According to HISS, interstitial H near SiO2 on the (0001) and (000-1) faces of 4H-SiC (2.0 Å into the amorphous SiO2 from interface 2, the C face, (000-1), of 4H-SiC against SiO2, bonded to 1 O at charge +1, bonded to 1 C at charge -1) (remark: one site in one model; a metastable level in HSE06; the H stays a proton, with its electrons on the stack's own atoms; the same calculation in HSE06 missed its lab check) has a thermodynamic charge-state transition energy (+1/0) measured from the valence band top of 4H-SiC of 1.66 eV.
According to HISS, an O vacancy near the (0001)-oriented 4H-SiC/Al2O3 interface (3.4 Å into the amorphous Al2O3 from interface 1, the Si face, (0001), of 4H-SiC against Al2O3, at a site bonded to 3 Al) (remark: one site in one model; one charge is only metastable; includes a wider rearrangement of the stack; not converged with the cell's size; a lower structure may be missing; the same calculation in HSE06 missed its lab check) has a thermodynamic charge-state transition energy (+2/+1) measured from the valence band top of 4H-SiC of 3.68 eV.